A Gd substitutional on Bi in alpha-bismuth(III) selenide (1 out of 14) was studied in LDA+U+SOC, where its calculated HOMO-LUMO gap equals 0.047 eV.
Within HSE06+D3(BJ), a Si substitutional on As in monoclinic As1 Br1 S1 (No. 11) (1 out of 8) is found to have a calculated HOMO-LUMO gap of 1.172 eV, a net spin magnetization integrated over the cell of 1 Bohr magnetons and a largest on-site spin moment of 0.281 Bohr magnetons.
A Hg substitutional on Al (site 1 of 2) in monoclinic Al3 N8 Sc5 (No. 10) (1 out of 6) was studied in LDA (remark: doubtful: the moment doesn't fit the electron count, so bands are partly filled on this k-mesh), where its calculated HOMO-LUMO gap equals 0.000 eV.
Within optB86b-vdW, a Ge substitutional on As in chalcopyrite zinc tin arsenide (1 out of 16) is found to have a calculated HOMO-LUMO gap of 0.000 eV.